Calculated properties

According to r2SCAN+rVV10 shifted to the HSE06 gap, orthorhombic Ba₄Se₃S (Pmmm) has a refractive index extrapolated to infinite wavelength of 2.17, an ε∞ of 4.71, a refractive index at a wavelength of 589 nm of 2.29, a birefringence in the long-wavelength limit of 0.001, a birefringence value (Δn) at λ = 589 nm of 0.001 and a V-number of 11.
At the r2SCAN shifted to the HSE06 gap level, monoclinic Gd₃Bi₂O₈ (Cm) shows a refractive index extrapolated to infinite wavelength of 3.06, an ε∞ of 9.37, a refractive index at a wavelength of 589 nm of 2.09, a birefringence in the long-wavelength limit of 1.775, a birefringence value (Δn) at λ = 589 nm of 0.651 and a direct optical absorption onset E_onset at 1 μm⁻¹ of 0.82 eV.
At the r2SCAN shifted to the HSE06 gap level, trigonal ZnScInF₆ (P312) shows a refractive index extrapolated to infinite wavelength of 1.61, an ε∞ of 2.59, a refractive index at a wavelength of 589 nm of 1.64, a birefringence in the long-wavelength limit of 0.012, a birefringence value (Δn) at λ = 589 nm of 0.014 and a V-number of 27.
According to r2SCAN shifted to the HSE06 gap, orthorhombic Cu₂ZnO₃ (Pmmn) has a refractive index extrapolated to infinite wavelength of 2.39, an ε∞ of 5.72, a refractive index at a wavelength of 589 nm of 2.55, a birefringence in the long-wavelength limit of 0.715, a birefringence value (Δn) at λ = 589 nm of 0.932 and a V-number of 11.
At the r2SCAN+U shifted to the HSE06 gap level, Y4MgCr3O12 (P-1) shows a refractive index extrapolated to infinite wavelength of 2.13, an ε∞ of 4.55, a refractive index at a wavelength of 589 nm of 2.18, a birefringence in the long-wavelength limit of 0.132, a birefringence value (Δn) at λ = 589 nm of 0.212 and a direct optical absorption onset E_onset at 1 μm⁻¹ of 1.80 eV.
According to r2SCAN shifted to the HSE06 gap, NaAg4F7 (P1) has a refractive index extrapolated to infinite wavelength of 2.20, an ε∞ of 4.86, a refractive index at a wavelength of 589 nm of 2.78, a birefringence in the long-wavelength limit of 0.740, a birefringence value (Δn) at λ = 589 nm of 1.663 and a direct optical absorption onset E_onset at 1 μm⁻¹ of 1.82 eV.
At the r2SCAN shifted to the HSE06 gap + spin-orbit coupling level, monoclinic LaBiS₃ (P2₁/m) shows a refractive index extrapolated to infinite wavelength of 3.17, an ε∞ of 10.0, a refractive index at a wavelength of 589 nm of 3.84, a birefringence in the long-wavelength limit of 0.070, a birefringence value (Δn) at λ = 589 nm of 0.135 and a direct optical absorption onset E_onset at 1 μm⁻¹ of 1.69 eV.
According to r2SCAN shifted to the HSE06 gap, monoclinic barium lanthanum indate (P2₁/c) has a refractive index extrapolated to infinite wavelength of 2.00, an ε∞ of 3.99, a refractive index at a wavelength of 589 nm of 2.04, a birefringence in the long-wavelength limit of 0.022, a birefringence value (Δn) at λ = 589 nm of 0.024 and a V-number of 33.
According to r2SCAN shifted to the HSE06 gap, cubic EuRuCdH₆ (F4̄3m) has a refractive index extrapolated to infinite wavelength of 2.62, an ε∞ of 6.86, a refractive index at a wavelength of 589 nm of 3.13, a direct optical absorption onset E_onset at 1 μm⁻¹ of 1.77 eV, a calculated absorption onset energy minus bandgap of 0.02 eV and a direct optical absorption onset E_onset at 10 μm⁻¹ of 1.98 eV.
At the r2SCAN+U+rVV10 shifted to the HSE06 gap level, Ca2MnCl6 (Pnnm) shows a refractive index extrapolated to infinite wavelength of 1.71, an ε∞ of 2.92, a refractive index at a wavelength of 589 nm of 1.73, a birefringence in the long-wavelength limit of 0.024, a birefringence value (Δn) at λ = 589 nm of 0.026 and a V-number of 44.
At the r2SCAN+rVV10 shifted to the HSE06 gap level, monoclinic NaTl₃Pa₂Te₆ (C2/m) shows a refractive index extrapolated to infinite wavelength of 2.85, an ε∞ of 8.14, a refractive index at a wavelength of 589 nm of 3.20, a birefringence in the long-wavelength limit of 0.186, a birefringence value (Δn) at λ = 589 nm of 0.274 and a direct optical absorption onset E_onset at 1 μm⁻¹ of 1.65 eV.
At the r2SCAN+rVV10 shifted to the HSE06 gap level, triclinic C₂₆H₂₄Br₂CoN₄O₈ (P1̄) shows a refractive index extrapolated to infinite wavelength of 1.72, an ε∞ of 2.97, a refractive index at a wavelength of 589 nm of 1.76, a birefringence in the long-wavelength limit of 0.235, a birefringence value (Δn) at λ = 589 nm of 0.258 and a V-number of 26.
According to r2SCAN shifted to the HSE06 gap, monoclinic PuP₅ (P2₁/m) has a refractive index extrapolated to infinite wavelength of 3.82, an ε∞ of 14.6, a refractive index at a wavelength of 589 nm of 4.42, a birefringence in the long-wavelength limit of 0.093, a birefringence value (Δn) at λ = 589 nm of 0.225 and a direct optical absorption onset E_onset at 1 μm⁻¹ of 1.29 eV.
At the r2SCAN+rVV10 shifted to the HSE06 gap level, orthorhombic TbSeBr (Pmmn) shows a refractive index extrapolated to infinite wavelength of 2.23, an ε∞ of 4.98, a refractive index at a wavelength of 589 nm of 2.35, a birefringence in the long-wavelength limit of 0.193, a birefringence value (Δn) at λ = 589 nm of 0.265 and a V-number of 13.
According to r2SCAN shifted to the HSE06 gap, triclinic Tl₂U₃O₈(TeO₃)₂ (P1̄) has a refractive index extrapolated to infinite wavelength of 1.98, an ε∞ of 3.94, a refractive index at a wavelength of 589 nm of 2.04, a birefringence in the long-wavelength limit of 0.112, a birefringence value (Δn) at λ = 589 nm of 0.112 and a V-number of 25.
At the r2SCAN+rVV10 shifted to the HSE06 gap level, Rb3LaPm2Te6 (C2/m) shows a refractive index extrapolated to infinite wavelength of 2.46, an ε∞ of 6.03, a refractive index at a wavelength of 589 nm of 2.76, a birefringence in the long-wavelength limit of 0.159, a birefringence value (Δn) at λ = 589 nm of 0.287 and a direct optical absorption onset E_onset at 1 μm⁻¹ of 2.69 eV.
At the r2SCAN+rVV10 shifted to the HSE06 gap level, orthorhombic Na₂BaH₄ (Cmcm) shows a refractive index extrapolated to infinite wavelength of 1.80, an ε∞ of 3.24, a refractive index at a wavelength of 589 nm of 1.86, a birefringence in the long-wavelength limit of 0.048, a birefringence value (Δn) at λ = 589 nm of 0.052 and a V-number of 17.
At the r2SCAN+rVV10 shifted to the HSE06 gap level, monoclinic C₇H₁₁NO₇ (P2₁) shows a refractive index extrapolated to infinite wavelength of 1.64, an ε∞ of 2.68, a refractive index at a wavelength of 589 nm of 1.66, a birefringence in the long-wavelength limit of 0.283, a birefringence value (Δn) at λ = 589 nm of 0.313 and a V-number of 37.
According to r2SCAN+rVV10 shifted to the HSE06 gap, RbNa3Ca4Br12 (Im-3) has a refractive index extrapolated to infinite wavelength of 1.73, an ε∞ of 2.99, a refractive index at a wavelength of 589 nm of 1.76, a V-number of 34, a direct optical absorption onset E_onset at 1 μm⁻¹ of 5.72 eV and a calculated absorption onset energy minus bandgap of 0.04 eV.
According to r2SCAN shifted to the HSE06 gap, Rb3TlV2O8 (P-3m1) has a refractive index extrapolated to infinite wavelength of 1.88, an ε∞ of 3.55, a refractive index at a wavelength of 589 nm of 1.93, a birefringence in the long-wavelength limit of 0.051, a birefringence value (Δn) at λ = 589 nm of 0.055 and a V-number of 27.
According to r2SCAN+U+rVV10 shifted to the HSE06 gap, trigonal FeIrBr₆ (P3̄1c) has a refractive index extrapolated to infinite wavelength of 2.42, an ε∞ of 5.84, a refractive index at a wavelength of 589 nm of 2.81, a birefringence in the long-wavelength limit of 0.146, a birefringence value (Δn) at λ = 589 nm of 0.476 and a direct optical absorption onset E_onset at 1 μm⁻¹ of 1.92 eV.
At the r2SCAN+U+rVV10 shifted to the HSE06 gap level, trigonal NiFe₂Br₆Cl₂ (P3̄) shows a refractive index extrapolated to infinite wavelength of 2.03, an ε∞ of 4.12, a refractive index at a wavelength of 589 nm of 2.19, a birefringence in the long-wavelength limit of 0.005, a birefringence value (Δn) at λ = 589 nm of 0.012 and a V-number of 6.2.
At the r2SCAN shifted to the HSE06 gap level, Ra2OsO6 (Fm-3m) shows a refractive index extrapolated to infinite wavelength of 2.36, an ε∞ of 5.59, a refractive index at a wavelength of 589 nm of 2.63, a direct optical absorption onset E_onset at 1 μm⁻¹ of 2.61 eV, a calculated absorption onset energy minus bandgap of 0.29 eV and a direct optical absorption onset E_onset at 10 μm⁻¹ of 2.80 eV.
At the r2SCAN shifted to the HSE06 gap level, triclinic Pr₂MoB₂O₉ (P1̄) shows a refractive index extrapolated to infinite wavelength of 1.91, an ε∞ of 3.64, a refractive index at a wavelength of 589 nm of 1.94, a birefringence in the long-wavelength limit of 0.080, a birefringence value (Δn) at λ = 589 nm of 0.086 and a V-number of 38.